BeZn2Te3 (space group P3m1)
functional: HSE06
computed E_g (direct): 2.681 eV

ordered GaP0.25As0.25Sb0.5 (space group R3m), at 6 GPa
functional: HSE06
remark: doubtful
computed E_g (direct): 0.323 eV